Calculated properties

According to HSE06//r²SCAN+rVV10, a single Pb adatom on Si(111), with one F on each top Si atom (remark: the same calculation in r2SCAN+rVV10 missed its lab check on barriers; the adatom is metastable, as it's lower once it enters or rearranges the surface; it may sink or react before it hops; an idealized termination) has a hopping diffusion barrier in the easiest direction of 0.087 eV. At the RPBE//rev-vdW-DF2 level, the reaction Ru(acac)3* + H* → Ru(acac)2* + Hacac* on Al-terminated RuAl(100) precovered with 11.2 H per nm² (1.61 nm² cell, Hacac: acetylacetone (enol), acac: acetylacetonate) (remark: the barrier may be far too high, as the path may not begin at the reactant's lowest pose; a lower path, on which other bonds change too, may exist; only an estimate, as no saddle converged) shows an activation barrier from the separately adsorbed reactants of 2.95 eV.